Simulation summary

## A15 Ta3Au (space group Pm-3n), vanadium-for-Au substitution, x_V = 12.5%
GGA-PBEsol results
D(E) averaged from about 0.4 eV below to about 0.4 eV above EF: 1.010 states/eV per atom